DFT results

| Crystal | Method | Remark | Dissociation energy at 0 K [eV] |
|---|---|---|---|
| gas-phase dissociation ZrCl(OMe) → ZrCl + OCH3 | CCSD(T)//ωB97X-D3(BJ) | not checked against measurements; a ground state's spin is unsure | 5.45 |